amorphous Ga-Zn oxide (Ga:Zn = 1:5), O atom (bonded to 1 Ga and 3 Zn; 3.23 Å from the defect) at an O vacancy holding two H (charge +2; as one H on metal and a hydroxyl; the missing O was bonded to 4 Zn; nearest metals Zn at 1.9 Å, Zn at 2.0 Å, Zn at 2.4 Å, Zn at 2.7 Å and Zn at 3.5 Å) by DFT (r2SCAN) (remark: not checked against measurements; a learned potential made the glass; without the cell's charged background, about 0.2 eV higher per unit of positive charge; with the core hole its sign may differ) -> initial-state O 1s binding-energy shift (relative to its element's mean in the defect-free film) 0.68 eV, initial-state O 1s binding-energy shift (relative to the same atom without the defect) 0.17 eV
amorphous multicomponent oxide with In, Ga and Zn cations in a mole ratio of 3:1:1, Ga atom (bonded to 4 O; 3.82 Å from the defect) (the higher in coupling of 2 such) at interstitial H (charge -1; as a hydroxyl; nearest metals Ga at 2.6 Å, Ga at 2.7 Å, In at 2.7 Å, In at 2.8 Å and In at 3.2 Å) by HSE06 on r²SCAN geometries (remark: such values missed their lab check; a learned potential made the glass; metals trap two of the electrons, and in HSE06 such forms are almost never as stable as charge +1) -> quadrupole coupling C_Q of ⁷¹Ga 7.9 MHz
a-In-Zn-O (cation ratio In:Zn = 1:3), O atom (bonded to 4 Zn; 3.80 Å from the defect) at interstitial H (charge -1; as a hydroxyl; nearest metals In at 2.6 Å, Zn at 2.7 Å, In at 2.7 Å, Zn at 2.9 Å and Zn at 2.9 Å) by DFT (r2SCAN) (remark: not checked against measurements; a learned potential made the glass; it may ionize in a larger cell; metals trap two of the electrons, and in HSE06 such forms are almost never as stable as charge +1; includes a lasting rearrangement of the glass; without the cell's charged background, about 0.2 eV higher per unit of positive charge; with the core hole its sign may differ) -> initial-state O 1s binding-energy shift (relative to its element's mean in the defect-free film) -0.12 eV, initial-state O 1s binding-energy shift (relative to the same atom without the defect) 0.03 eV
monoclinic ZrO2 (space group P2_1/c), complex formed by gallium on the zirconium site and carbon on the oxygen site, charge +2, spin 1/2, on the O site with 3 Zr at a mean 2.09 Å, about C1 symmetry, nucleus: Zr with 6 O at 2.02 to 2.28 Å and 1 C at 2.68 Å, 2.68 Å from the atom with the most spin by r²SCAN on HSE06 geometries (remark: the isotropic part lacks core polarization; in a test radical the isotropic part was over 25% off the all-electron value) -> axial ⁹¹Zr hyperfine coupling b (A∥ = a + 2b) -8.06 MHz